First-principles data

Formula	Symmetry	Method	Result
Ca2CuZn2P3	P63/mmc	HSE	net magnetic moment 0.0 μB/atom
cesium iron selenide CsFeSe2	Ima2, #46	a study of an altermagnet's splitting in HSE06 (with r2SCAN's k-mesh correction)	mean altermagnetic splitting in HSE06 0.071 eV